DFT results

the I4/mmm Y2BiO2(101)/P6_3mc MgTe(10-10) interface was studied in r2SCAN+rVV10, where its minimum atom–atom distance between film and substrate equals 1.95 Å and its dipole potential step across the interface equals -2.12 eV.

Within r2SCAN+rVV10, the Im-3m Cr(111)/P-3m1 CaCd2Sb2(0001) interface is found to have a minimum atom–atom distance between film and substrate of 2.64 Å and a dipole potential step across the interface of -0.06 eV.

Within r2SCAN+rVV10, P63/mmc Ti2AlN(0001) on I-42m Zr3GeO8(101) is found to have a minimum atom–atom distance between film and substrate of 1.97 Å and a dipole potential step across the interface of 2.43 eV.

the R3m NiS(02-21)/F-43m InSb(110) interface was studied in r2SCAN+rVV10, where its minimum atom–atom distance between film and substrate equals 2.52 Å and its dipole potential step across the interface equals 0.97 eV.

Pm-3m YbIn(110) on Fm-3m Mg2Ge(110) was studied in r2SCAN+rVV10, where its minimum atom–atom distance between film and substrate equals 2.86 Å and its dipole potential step across the interface equals -0.02 eV.

Within r2SCAN+rVV10, the Pm-3n Nb3Ge(111)/R3m InSe(0001) interface is found to have a minimum atom–atom distance between film and substrate of 2.60 Å and a dipole potential step across the interface of -1.68 eV.

the Fm-3m VN(100)/P3_121 Te(10-10) interface was studied in r2SCAN+rVV10, where its minimum atom–atom distance between film and substrate equals 2.67 Å and its dipole potential step across the interface equals -0.80 eV.

Within r2SCAN+rVV10, the Cmce Ga(111)/P-62m TaN(11-20) interface is found to have a minimum atom–atom distance between film and substrate of 1.95 Å.